Ba8Ti3Nb4O24 (P-3m1) by DFT-r2SCAN → bulk modulus 132 GPa
orthorhombic Ba<sub>3</sub>Pd<sub>6</sub>In<sub>5</sub> (Immm, no. 71) by DFT-r2SCAN → bulk modulus 59 GPa
orthorhombic Ca<sub>2</sub>Ir<sub>2</sub>Ga (Immm, no. 71) by r2SCAN+rVV10 → bulk modulus 104 GPa
Cu8Ir(BC2N2)(BC4N4)7(CN)N (P1) by DFT-r2SCAN → bulk modulus 52 GPa
BiInO4 (P2/c) by r2SCAN+rVV10 → bulk modulus 149 GPa
rhombohedral La<sub>2</sub>Rh<sub>3</sub>Ge (R-3m, no. 166) by DFT-r2SCAN → bulk modulus 128 GPa
tetragonal ScZr<sub>2</sub>In (P4/mmm, no. 123) by r2SCAN+rVV10 → bulk modulus 87 GPa
tetragonal BaCuSn<sub>3</sub> (I4mm, no. 107) by DFT-r2SCAN → bulk modulus 53 GPa